Calculated properties

* Ag₃Y₂In₃ in P6̄m2: PET-OMat-S (machine-learned potential) formation enthalpy -0.08 eV/atom
* CdI2, sheet: r2SCAN lowest zone-centre optic mode frequency (negative when imaginary) 30.01 1/cm
* RhCo₄Ni in P3m1, +2.25% uniaxial strain along [1-100], other dimensions held: BLYP net spin moment 1.31 μB per atom
* ordered Hf₀.₂₅Zr₀.₂₅Ti₀.₅S₂ in P3m1, +4.5% biaxial strain in the (0001) plane: PBE+D3(BJ) average volume per atom 21.3 Å³/atom
* V₂PtNiSi₂ in R3m: PBEsol formation enthalpy -0.40 eV/atom
* ordered InGa₀.₅Al₀.₅O₃ in P6̄m2, +2% biaxial strain in the (11-20) plane: PBEsol a-axis length 3.328 Å, c 12.22 Å, ρ_calc 6.101 g/cc, mean NN distance 1.979 Å, smallest first-neighbour distance of indium 2.188 Å, longest In–neighbour distance in the first coordination sphere 2.218 Å
* ordered FeSe₀.₅Te₀.₅ in P6̄m2: rSCAN density of states N(E) averaged over approximately E_F ± 0.2 eV 0.823 states/eV per atom, spin polarisation in the vicinity of the Fermi level -43.00 %, maximum local spin moment 2.349 μ_B
* LaYCo₄P₄ in C2/m, -1% biaxial strain in the (001) plane: PBE theoretical band gap E_g 0.00 eV
* CSi₃O₈ in R3m: PBEsol average volume per atom 15.2 Å³/atom
* CsAgFCl in P4/mmm: PET-MAD-S 1.6 (machine-learned potential) c44 5.22 GPa, Voigt-Reuss-Hill Poisson ratio ν_VRH 0.330
* FeOCl-type titanium nitride bromide, +1.5% biaxial strain in the (001) plane, other dimensions held: PBE+D3(BJ) theoretical E_g (direct) 0.526 eV
* TaW₂SnSe₈ in Pmm2: PBE+D3(BJ) formation enthalpy -0.39 eV/atom
* PbSiGe₂ in P4̄m2, +2.4% uniaxial strain along [100], other dimensions held: LDA E_strained − E_unstrained 5.020 meV atom⁻¹, σ_uniaxial (tensile > 0) 2.624 GPa
* cadmium chloride, 2D slab, -0.8% biaxial strain in its plane: SevenNet-0 (machine-learned potential) E_strained − E_unstrained 0.649 meV atom⁻¹, mean normal membrane stress (tension positive) -0.302 N/m
* cubic perovskite cesium manganese fluoride: PBEsol (remark: not the ground state) net spin moment 1.00 μB per atom
* zinc metastannate in R32, started as R32: rigid-ion Morse (force field) bulk modulus K 160 GPa